Calculated properties

At the transition-state theory on r²SCAN+rVV10 level, the reaction O-H* + HfCl4 → O-HfCl3* + HCl at a full inhibitor layer of dichlorodimethylsilane (bound by SiMe2Cl2 + H* → SiC2H6Cl* + HCl; 3.3 per nm²) on amorphous HfO2 with 6.7 OH per nm² (1.19 nm² cell, gas at 10 Pa) (remark: not checked against measurements; one patch of a glass that a learned potential made; with estimated vibrations) shows a Arrhenius activation energy of the reaction from the adsorbed state (250 °C) of 2.00 eV, a log10 of the prefactor of the reaction from the adsorbed state in s⁻¹ (250 °C) of 13.1, a log10 of the rate constant of the reaction from the adsorbed state in s⁻¹ (250 °C) of -6.2, a log10 of the reverse rate constant in s⁻¹ (250 °C) of -0.6, a Arrhenius activation energy of desorption of the gaseous product (250 °C) of 0.17 eV and a log10 of the prefactor of desorption of the gaseous product in s⁻¹ (250 °C) of 14.2.
At the transition-state theory on r²SCAN+rVV10 level, the reaction [C6H5S]* + MoCl5 → Cl* + [C6H5S]MoCl4* at a full inhibitor layer of benzenethiol (bound by PhSH → C6H5S* + ½ H2; 2.8 per nm²) on bare TiN(100) surface (10 Pa gas pressure, 1.78 nm² cell) (remark: not checked against measurements; from a constrained structure, not a true saddle; no saddle was found; with estimated vibrations) shows a log10 of the forward rate per site in s⁻¹, ignoring the reverse reaction (400 °C) of 4.1.
At the transition-state theory on optB88-vdW//r²SCAN+rVV10 level, tetrakis(dimethylamido)hafnium adsorbed on a full inhibitor layer of octylphosphonic acid (bound by OctPO3H2 + OH* → PC8H18O3* + H2O; 4.1 per nm²) on amorphous SiO2 with 4.1 OH per nm² (1.45 nm² cell, gas at 10 Pa) (remark: not checked against measurements; one patch of a glass that a learned potential made; the slab has a lower form; with estimated vibrations) shows a log10 of the equilibrium fractional coverage by the intact molecule, ignoring reactions (250 °C) of -5.5.
At the rev-vdW-DF2//r²SCAN+rVV10 level, the reaction Cu(dmap)2 → Cu(dmap)* + dmap* (Cu(dmap)2 = bis(1-dimethylamino-2-propoxo)copper) on clean (0001) surface of ruthenium (supercell area of 1.57 nm²) (remark: r2SCAN+rVV10 missed its lab check on barriers; a higher saddle may lie on the way; the adsorbed molecule has a nearly broken bond) shows an activation barrier (from the adsorbed state) of 1.20 eV.
At the transition-state theory on HSE06-D3(BJ)//r²SCAN+rVV10 level, H2 adsorbed on amorphous MoO3 with 4.1 OH per nm² (a model of molybdenum's native oxide), carrying the product of O-H* + Mo(NtBu)2(NMe2)2 → O-Mo(NtBu)2(NMe2)* + HNMe2 (supercell area of 1.46 nm²) (remark: not checked against measurements; one patch of a glass that a learned potential made) shows a Arrhenius activation energy of molecular desorption (250 °C) of 0.02 eV, a log10 of the rate constant of molecular desorption in s⁻¹ (150 °C) of 12.7, a log10 of the rate constant of molecular desorption in s⁻¹ (250 °C) of 12.8, a log10 of the rate constant of molecular desorption in s⁻¹ (350 °C) of 12.8 and a log10 of the rate constant of molecular desorption in s⁻¹ (450 °C) of 12.8.
At the optB88-vdW//r²SCAN+rVV10 level, the reaction N-H* + HfCl4 → N-HfCl3* + HCl at a full inhibitor layer of butanethiol (bound by BuSH + NH2* → C4H9S* + NH3; 3.4 per nm²), less one molecule per cell, on Si(100)-2×1 fully covered by H–Si–Si–NH2 dimers with the same orientation along the row (supercell area of 1.18 nm²) (remark: not checked against measurements; from a constrained structure, not a true saddle) shows a transition-state energy (relative to the separated reactants) of 0.00 eV, an activation barrier (from the adsorbed state) of 1.56 eV and a shift of the transition-state energy by the inhibitor (inhibited less uninhibited surface, each at its best site) of 0.41 eV.
At the transition-state theory on optB88-vdW//r²SCAN+rVV10 level, the reaction Si2Cl6 → Si2Cl5* + Cl* at a full inhibitor layer of butanethiol (bound by BuSH → C4H9S* + ½ H2; 6.1 per nm²), less one molecule per cell, on clean (110) surface of tungsten (10 Pa gas pressure, 1.48 nm² cell) (remark: not checked against measurements; from a constrained structure, not a true saddle; the inhibitors move aside, over an unknown barrier; the reference layer relaxed to a lower form; with estimated vibrations) shows a log10 of the rate constant of the reaction from the adsorbed state in s⁻¹ (400 °C) of -5.8.
At the transition-state theory on r²SCAN+rVV10 level, RuO4 adsorbed on bare Cu(100) (1.01 nm² cell, gas at 10 Pa) shows a log10 of the equilibrium fractional coverage by the intact molecule, ignoring reactions (250 °C) of 0.0.
At the transition-state theory on HSE06-D3(BJ)//r²SCAN+rVV10 level, the reaction Ru(dmpd)* + H2 → RuH(dmpd)* + H* (with that H on an atom that held the fragment) on hydroxylated monoclinic ZrO2(-111), with 4.5 bridging OH per nm², carrying the product of O-H* + Ru(dmpd)2 → O-Ru(dmpd)* + Hdmpd (10 Pa gas pressure, 1.33 nm² cell) (remark: not checked against measurements; the precursor's own reaction is doubtful) shows a log10 of the reverse rate constant in s⁻¹ (250 °C) of 5.0.
According to transition-state theory on optB88-vdW//r²SCAN+rVV10, the reaction Mo(CO)6 → MoC6O6(NH2)* (in which the surface's Si-N bond parts, with what it took from the surface in brackets) at a full inhibitor layer of octylphosphonic acid (bound by OctPO3H2 + NH2* → PC8H18O3* + NH3; 4.3 per nm²), less one molecule per cell, on amorphous Si3N4 with 4.3 NH2 and 4.3 NH per nm² (1.16 nm² cell, gas at 10 Pa) (remark: not checked against measurements; from a constrained structure, not a true saddle; its edge-sharing tetrahedra may be unusually reactive; one patch of a glass that a learned potential made; the final products' energy is unknown; the reference layer relaxed to a lower form; the slab has a lower form; with estimated vibrations) has a log10 of the net rate per site in s⁻¹, ignoring competing reactions (150 °C) of -47.3, a log10 of the net rate per site in s⁻¹, ignoring competing reactions (250 °C) of -38.3 and a log10 of the net rate per site in s⁻¹, ignoring competing reactions (350 °C) of -32.2.
At the RPBE//r²SCAN+rVV10 level, a full inhibitor layer of aniline (bound by aniline → C6H6N* + ½ H2) on (2×1)-O/Mo(110) with 1/2 ML of O at 3-fold sites (surface cell area 1.82 nm², 3.9 molecules nm⁻²) (remark: r2SCAN+rVV10 missed its lab check on layers' densities and losses) shows a mean reaction energy per molecule of 0.39 eV.